gas-phase dissociative electron attachment e⁻ + LaPhCl2 → LaPhCl⁻ (rearranged) + Cl by B2GP-PLYP-D3(BJ)//ωB97X-D3(BJ) (remark: not checked against measurements) -> thermochemical threshold Eth(0 K) 4.32 eV
the third transition state in the aqueous cleavage of the Ti-N bond of Ti(OOH)(OH)2-NHTi(OH)3 (a cluster model of titanium nitride in peroxide) by HO2⁻ (keeping its O-O bond), 3 further explicit waters, etchant at 1 mol/L, a path on which the metal first binds the new group; at this point: H transfer by B3LYP-D4/C-PCM -> Ti–N(leaving group) distance 2.096 Å, imaginary-mode frequency νi (magnitude) 688 1/cm
beta-Ga2O3, Zr_Ga–V_Ga pair, first Ga site 4-coordinate by O, mean 1.84 Å, second Ga site 4-coordinate by O, mean 1.84 Å, spin-only moments 2 μB (charge 0) and 1 μB (charge -1) by HSE06 (remark: it has rearranged away from the named sites; one charge is never the lowest (negative U); such energies were too low in their lab check) -> vertical emission energy for radiative capture of an electron by the defect in charge state 0 1.04 eV, vertical electron photoionization energy of the defect in charge state -1 3.59 eV
diamond cubic Si in Fd-3m, Pt_Si–F_i pair, spin-polarized, total moment 1 μB at charge state 0 and 0 μB at charge state -1, not the lowest-energy structure but a metastable one at charge state 0 by HISS (remark: such values missed their lab check) -> vertical emission energy for radiative capture of an electron by the defect in charge state 0 0.60 eV, vertical electron photoionization energy of the defect in charge state -1 0.91 eV, photon energy of vertical emission on hole capture at charge -1, if radiative 0.51 eV, vertical excitation energy from the VBM to the defect level, initial charge state 0 0.82 eV
surface reaction acac* → CH3CCHC(CH3)O* + O* on NiAl(100), Al termination, acac: acetylacetonate by harmonic transition-state theory on RPBE//rev-vdW-DF2 -> log10 k_fwd (s⁻¹) at 200 °C 10.9, log10 k_fwd (s⁻¹) at 300 °C 11.3, log10 k_fwd (s⁻¹) at 400 °C 11.6, log10 of the backward rate constant in site⁻¹ s⁻¹ at 300 °C and unit coverages -0.8
ZrCp(NMe2)3 adsorbed on hydroxylated monoclinic HfO2(001), with 7.6 bridging OH per nm², molecular adsorption, coverage 0.95 nm⁻² by r2SCAN+rVV10 (remark: at best metastable, as a reacted form is lower in r2SCAN+rVV10) -> d_min(N_ads-Hf_surf) 2.33 Å, d_min(Zr_ads-O_surf) 2.21 Å, shortest H-bond distance r(H···N), surface O-H donor 1.77 Å, largest change in Zr-N bond length on adsorption 0.334 Å, largest change in Zr-C bond length on adsorption 0.132 Å, largest change in C-N bond length on adsorption 0.030 Å
NH2(ads) on clean Au(111), molecular adsorption, coverage 0.86 nm⁻² by RPBE (remark: the same calculation in r2SCAN+rVV10 missed its lab check; the real surface's reconstruction is left out) -> adsorption energy (negative if bound) -1.32 eV
(111)-oriented germanium passivated with one hydrogen atom on each topmost atom, ordered monolayer of the alkyne C6H10 (Ge-H* + R-C≡CH → Ge-CH=CHR*, R = butyl), 3.61 × 10¹⁴ molecules/cm², 1 per cell by rev-vdW-DF2 -> no. of gauche bonds in tails 0 per cell, average number of bonds formed with the substrate 1 per molecule, bond distance between the adsorbate C and the surface Ge 1.96 Å